Fe1 Nb1 Ni2 (I4/mmm) by r2SCAN with spin–orbit coupling → orbital moments (spins along c, Nb) -0.001 μB, orbital moments (spins along a, Nb) -0.002 μB, orbital moments (spins along a, Fe) 0.047 μB
MnPO4·H2O (C2/c) by r2SCAN with spin–orbit coupling → orbital moments (spins along [1 0 0.93], Mn) -0.019 μB, orbital moments (spins along b, Mn) -0.009 μB
Sr2Eu(PO4)2 (R-3m) by r2SCAN with spin–orbit coupling → orbital moments (spins along c, Eu) 0.006 μB, orbital moments (spins along a, Eu) 0.005 μB
Co3 Ir1 Sc2 (R-3m) by r2SCAN with spin–orbit coupling → orbital moments (spins along c, Sc) -0.026 μB, orbital moments (spins along c, Ir) 0.060 μB, orbital moments (spins along a, Sc) -0.023 μB, orbital moments (spins along a, Ir) 0.060 μB
Co1 Ga1 Ir1 Zr1 (F-43m) by r2SCAN with spin–orbit coupling → orbital moments (spins along a, Co) 0.036 μB, orbital moments (spins along a, Ir) 0.026 μB, orbital moments (spins along b, Co) 0.037 μB, orbital moments (spins along b, Ir) 0.011 μB
Fe1 Hf1 Zr1 (C2/m) by r2SCAN with spin–orbit coupling → orbital moments (spins along [−0.43 0 1], Hf) -0.018 μB, orbital moments (spins along [−0.43 0 1], Zr) -0.009 μB, orbital moments (spins along [−0.43 0 1], Fe) 0.044 μB, orbital moments (spins along b, Hf) -0.009 μB, orbital moments (spins along b, Zr) -0.010 μB
CrSe2 (P63/mmc) by r2SCAN with spin–orbit coupling → orbital moments (spins along c, Cr) 0.002 μB, orbital moments (spins along c, Se) 0.005 μB, orbital moments (spins along [120], Cr) 0.013 μB, orbital moments (spins along [120], Se) 0.006 μB
Fe1 Pt1 Rh2 (P4/mmm) by r2SCAN with spin–orbit coupling → orbital moments (spins along c, Fe) 0.065 μB, orbital moments (spins along c, Rh) 0.033 μB, orbital moments (spins along c, Pt) 0.020 μB, orbital moments (spins along a, Fe) 0.061 μB, orbital moments (spins along a, Rh) 0.035 μB, orbital moments (spins along a, Pt) 0.011 μB
Cu1 Fe2 Pt4 Rh1 (P4mm) by r2SCAN with spin–orbit coupling → orbital moments (spins along c, Rh) 0.064 μB, orbital moments (spins along a, Rh) 0.044 μB, orbital moments (spins along a, Cu) -0.013 μB
Mn3 V2 W1 (P4/mmm) by r2SCAN with spin–orbit coupling → orbital moments (spins along c, W) 0.008 μB, orbital moments (spins along a, W) 0.019 μB
Y2CrMnSi2C (Cm) by r2SCAN with spin–orbit coupling → orbital moments (spins along [0.01 0 1], Cr) -0.015 μB, orbital moments (spins along [0.01 0 1], Mn) 0.010 μB, orbital moments (spins along b, Mn) 0.010 μB
CrRuRhGe (F-43m) by r2SCAN with spin–orbit coupling → orbital moments (spins along [1 −1 1], Cr) 0.011 μB, orbital moments (spins along [1 −1 1], Ru) 0.007 μB, orbital moments (spins along [110], Cr) 0.012 μB